Simulation summary

[r²SCAN with semicore states] a-InGaZnO4 (low density, 5.24 g/cc), Zn atom (bonded to 4 O at 1.85 to 2.16 Å), pristine structure from quench run 7 (remark: such values missed their lab check; a learned potential made the glass; the sign means little, as η is near 1): QCC C_Q for Zn-67 = 28.4 MHz
[LAK on r²SCAN geometries] amorphous In-Ga-Zn oxide (In:Ga:Zn = 1:1:4), Zn atom (bonded to 4 O at 1.91 to 2.07 Å), defect-free, quenched sample 3 (remark: such values missed their lab check; a learned potential made the glass): QCC C_Q for Zn-67 = -19.4 MHz
[DFT-r2SCAN] amorphous In-Ga-Zn oxide (In:Ga:Zn = 4:2:3), Zn atom (bonded to 4 O; 3.26 Å from the defect) at interstitial H (charge +1; as a hydroxyl; nearest metals Ga at 2.3 Å, Zn at 2.4 Å, Ga at 2.8 Å, In at 3.1 Å and Zn at 3.2 Å) (remark: such values missed their lab check; a learned potential made the glass): QCC C_Q for Zn-67 = 50.8 MHz, electric field gradient asymmetry parameter = 0.29
[DFT-r2SCAN] a-In–Ga–Zn–O with cation ratio In:Ga:Zn = 5:1:6, Zn atom (bonded to 4 O; 3.22 Å from the defect) at interstitial H (charge -1; as a hydroxyl; nearest metals Zn at 2.4 Å, Ga at 2.5 Å, Zn at 2.6 Å, In at 2.8 Å and In at 3.0 Å) (remark: such values missed their lab check; a learned potential made the glass; it may ionize in a larger cell; metals trap two of the electrons, and in HSE06 such forms are almost never as stable as charge +1): QCC C_Q for Zn-67 = 28.6 MHz, electric field gradient asymmetry parameter = 0.43
[HSE06 on r²SCAN geometries] amorphous In-Ga-Zn oxide (In:Ga:Zn = 2:2:1), Zn atom (bonded to 4 O; 3.26 Å from the defect) at interstitial H (charge -1; as H on metal; nearest metals Zn at 1.6 Å, In at 1.9 Å, In at 3.0 Å, Zn at 3.3 Å and Zn at 3.3 Å) (remark: such values missed their lab check; a learned potential made the glass; usually not the lowest form at this charge; includes a lasting rearrangement of the glass): QCC C_Q for Zn-67 = -28.0 MHz
[DFT-r2SCAN] In-Zn-O in the amorphous phase (In:Zn at. ratio 1:3), Zn atom (bonded to 4 O at 1.90 to 2.05 Å) (the higher in coupling of 2 such), pristine structure from quench run 3 (remark: such values missed their lab check; a learned potential made the glass; the sign means little, as η is near 1): QCC C_Q for Zn-67 = 16.5 MHz, electric field gradient asymmetry parameter = 0.98
[r²SCAN with semicore states] a-In–Ga–Zn–O with cation ratio In:Ga:Zn = 1:3:6, Zn atom (bonded to 4 O at 1.94 to 2.05 Å), pristine structure from quench run 4 (remark: such values missed their lab check; a learned potential made the glass): QCC C_Q for Zn-67 = 18.2 MHz
[HSE06 on r²SCAN geometries] a-In–Ga–Zn–O with cation ratio In:Ga:Zn = 2:1:2, Zn atom (bonded to 4 O; 2.43 Å from the defect) at interstitial H (charge -1; as a hydroxyl; nearest metals Zn at 2.4 Å, Zn at 2.4 Å, Zn at 2.6 Å, In at 2.9 Å and In at 3.0 Å) (remark: such values missed their lab check; a learned potential made the glass; it may ionize in a larger cell; metals trap two of the electrons, and in HSE06 such forms are almost never as stable as charge +1; includes a lasting rearrangement of the glass): QCC C_Q for Zn-67 = -25.0 MHz
[DFT-r2SCAN] a-In–Ga–Zn–O with cation ratio In:Ga:Zn = 5:1:3, Zn atom (neighbours O at 1.90, 1.93, 1.94 and 2.03 Å; nearest metal Zn at 2.90 Å; 2.32 Å from the defect) at interstitial H (charge +1; as a hydroxyl; nearest metals Zn at 2.3 Å, Zn at 2.6 Å, In at 2.6 Å, In at 2.6 Å and Ga at 2.8 Å) (remark: such values missed their lab check; a learned potential made the glass): QCC C_Q for Zn-67 = 17.4 MHz, electric field gradient asymmetry parameter = 0.09
[r²SCAN with semicore states] a-In–Ga–Zn–O with cation ratio In:Ga:Zn = 2:1:1, Zn atom (bonded to 4 O at 1.94 to 2.01 Å), pristine structure from quench run 2 (remark: such values missed their lab check; a learned potential made the glass): QCC C_Q for Zn-67 = 21.0 MHz
[LAK on r²SCAN geometries] amorphous In-Ga-Zn oxide (In:Ga:Zn = 2:3:1), Zn atom (bonded to 4 O; 3.53 Å from the defect) at an O vacancy (charge 0; the missing O was bonded to 1 In and 3 Ga; nearest metals In at 1.8 Å, Ga at 2.0 Å, Ga at 2.3 Å, Ga at 2.3 Å and Zn at 3.5 Å) (remark: such values missed their lab check; a learned potential made the glass): QCC C_Q for Zn-67 = 23.9 MHz
[HSE06 on r²SCAN geometries] a-In–Ga–Zn–O with cation ratio In:Ga:Zn = 3:1:1, Zn atom (bonded to 3 O; to 4 O without the defect; 1.98 Å from the defect) at an O vacancy (charge 0; the missing O was bonded to 2 In and 2 Zn; nearest metals In at 1.8 Å, Zn at 2.0 Å, Zn at 2.1 Å, In at 2.4 Å and Zn at 3.2 Å) (remark: such values missed their lab check; a learned potential made the glass): QCC C_Q for Zn-67 = 35.3 MHz